Crystal, Case, Method, Result
transition state for gas-phase ligand exchange between HfF4 and BBr3 to give HfBrF3 and BBr2F, singlet path, ωB97X-D3(BJ), d(Hf–F) of the breaking bond 1.97 Å; breaking-bond Hf-F MBO 0.76; d(B–Br) of the breaking bond 1.97 Å; breaking-bond B-Br MBO 1.08; r(Hf–Br) for the bond being formed 2.91 Å; forming-bond Hf-Br Mayer BO 0.31
complex of Hf(SiCl3)F3 with HF resulting from gas-phase silyl group transfer between HfF4 and SiHCl3, singlet, ωB97X-D3(BJ), r(Hf–F) of the scissile bond 2.31 Å; Mayer bond order of the Hf–F bond broken in the reaction 0.27; r(H–Si) of the scissile bond 2.70 Å; Mayer bond order of the H–Si bond broken in the reaction 0.00; r_Hf–Si (bond formed during the reaction) 2.76 Å; bond order (Mayer) of the Hf–Si bond formed on going from reactants to products 0.77